Calculated properties

ZnPd$_6$La$_2$ [P$\bar{3}$m1] by rev-vdW-DF2 (remark: doubtful: it includes the strain energy of another functional's geometry) -> enthalpy of formation -0.75 eV per atom
ordered Cd$_{0.25}$Hg$_{0.75}$Te [I$\bar{4}$2m] by PET-MAD-S 1.6 (machine-learned potential) -> enthalpy of formation -0.30 eV per atom
ordered Ta$_5$Ge$_{2.5}$Si$_{0.5}$ [I422] by r2SCAN+rVV10 -> enthalpy of formation -0.47 eV per atom
VMnCoS$_4$ [Cm] by optB88-vdW (remark: doubtful: it includes the strain energy of another functional's geometry) -> enthalpy of formation -0.85 eV per atom
SnZnAgCuS$_4$ [P2$_1$] by PBEsol+D3 (remark: doubtful: it includes the strain energy of another functional's geometry) -> enthalpy of formation -0.42 eV per atom
Zr6FeSn2 [P-62m] by DFT-PBEsol -> enthalpy of formation -0.46 eV per atom
Ti3GaC [P4/mbm] by DFT-PBEsol -> enthalpy of formation -0.70 eV per atom
Al$_4$SrBaS$_4$Se$_4$ [C222] by PET-OMAD-S+D3(BJ) (machine-learned potential) -> enthalpy of formation -1.40 eV per atom
Fe3Pt [P63/mmc] by DFT-r2SCAN -> enthalpy of formation -0.14 eV per atom
ZrHf$_3$Mg$_3$ [P6$_3$/m] by OFR2 (remark: doubtful: it includes the strain energy of another functional's geometry) -> enthalpy of formation 0.08 eV per atom
InS [I4/mcm] by DFT-PBEsol -> enthalpy of formation -0.45 eV per atom [experiment: InS (Pnnm): formation enthalpy = -138.1 kJ/mol (298.15 K)]
HCoO$_2$ [R$\bar{3}$m] by DFT-HSE06 (remark: doubtful: it includes the strain energy of another functional's geometry) -> enthalpy of formation -1.31 eV per atom
Lu$_4$Sr$_2$BaO$_9$ [R3] by MACE-MPA-0 (machine-learned potential) -> enthalpy of formation -3.46 eV per atom
Ag$_2$SrGeS$_4$ [Pmn2$_1$] by DFT-PBEsol -> enthalpy of formation -0.73 eV per atom
Al$_6$Cu$_2$AgNi [P3m1] by r2SCAN+rVV10 -> enthalpy of formation -0.24 eV per atom
InZnRbAs$_2$ [C2/m] by DFT-r2SCAN -> enthalpy of formation -0.48 eV per atom
Pd$_2$MgAs [Pnma] by DFT-PBEsol -> enthalpy of formation -0.58 eV per atom
Al$_5$V$_4$ [I4/mmm] by PET-OMat-S (machine-learned potential) -> enthalpy of formation -0.19 eV per atom
LuLa$_3$O$_6$ [Cm] by r2SCAN+D4 -> enthalpy of formation -3.74 eV per atom
UPtGe [Imm2] by DFT-r2SCAN (remark: doubtful: it includes the strain energy of another functional's geometry) -> enthalpy of formation -0.83 eV per atom
Ag$_3$Cu$_2$NiIr [Cm] by vdW-DF-C09 (remark: doubtful: it includes the strain energy of another functional's geometry) -> enthalpy of formation 0.28 eV per atom
Sn$_2$ZnAg$_6$ [Immm] by TM (remark: doubtful: it includes the strain energy of another functional's geometry) -> enthalpy of formation 0.03 eV per atom
LaPt3B [P4mm] by DFT-r2SCAN -> enthalpy of formation -0.98 eV per atom
Ge$_2$SeO$_3$ [P2$_1$] by DFT-HSE06 -> enthalpy of formation -1.31 eV per atom
In$_3$Se$_2$ [R$\bar{3}$m] by DFT-r2SCAN -> enthalpy of formation -0.48 eV per atom
ZnTeO3 [Pnma] by r2SCAN+rVV10 -> enthalpy of formation -1.33 eV per atom [experiment: ZnTeO3 (amorphous): formation enthalpy = -689.6 kJ/mol, or -1.429 eV/atom]
BaSr2Lu2O5Te [I4mm] by DFT-r2SCAN -> enthalpy of formation -3.19 eV per atom
Ti$_4$CuFeSi$_4$ [Cm] by AM05 (remark: doubtful: it includes the strain energy of another functional's geometry) -> enthalpy of formation -0.73 eV per atom
K4Cd2PbSn [Amm2] by DFT-r2SCAN -> enthalpy of formation -0.29 eV per atom
ordered Ta$_{0.25}$Nb$_{0.75}$Sn$_2$ [P422] by DFT-PBEsol -> enthalpy of formation -0.15 eV per atom
ordered In$_{0.5}$Ga$_{1.5}$S$_3$ [P1] by DFT-HSE06 -> enthalpy of formation -0.74 eV per atom
BiPO$_4$ [Cmcm] by DFT-HSE06 -> enthalpy of formation -1.98 eV per atom [experiment: BiPO4 (monoclinic, P21/c): formation enthalpy = -1173 kJ/mol, or -2.026 eV/atom]